DFT results

1. Au at the Σ11 (113)[1-10] symmetric tilt grain boundary of fcc Cu, one solute atom per 0.85 nm²: r2SCAN meta-GGA (remark: this method missed its lab check) segregation energy from a substitutional site in bulk Cu (negative if bound) (most stable site) -0.26 eV